Calculated properties

According to TASK, V_O + 2 H near the a-HfO2/a-SiO2 interface (1.2 Å into the amorphous HfO2 from interface 1) (remark: one site in one model; shallow levels aren't counted; the passivant doesn't stay bonded at the defect) has a preferred charge state for a Fermi level at the valence band top of amorphous HfO2 of 4 e and a q(EF = E_CBM), a-HfO2 of 0.00 e. According to TASK, an O vacancy near the interface of amorphous HfO2 on amorphous Al2O3 (0.9 Å into the amorphous Al2O3 from interface 1, at a site bonded to 2 Al + 1 Hf) (remark: one site in one model; shallow levels aren't counted; a lower structure may be missing) has a preferred charge state for a Fermi level at the valence band top of amorphous HfO2 of 2 e and a q(EF = E_CBM), a-HfO2 of 0.00 e.